compound; case; method; remark; energy gain on capture of a free Cl atom (positive if bound) without change of the charge state 0 [eV]
an As dangling bond (backed by one As, one Ga and one In) with added Cl near the interface of Al2O3 on As-terminated In0.5Ga0.5As(001); 0.9 Å into the In0.5Ga0.5As from interface 1, the upper As-terminated (001) face of In0.5Ga0.5As against Al2O3; r²SCAN; "one site in one model; the carrier is trapped on other atoms nearby; the site was built around H, so may be tight; a lower structure may be missing; a nearby site is lower; a lower state of another sort isn't counted; not checked against measurements"; 2.77